- (100)-oriented alpha-CdSO₄ surface, 6.6 Å slab: PBE+D3(BJ) (remark: doubtful: it includes the strain energy of another functional's geometry) surface energy per unit area 0.6 J/m^2
- (010)-oriented InPt₄Sb surface (C2/m, No. 12), 4.0 Å slab: PET-OMAD-S (machine-learned potential) surface energy per unit area 1.6 J/m^2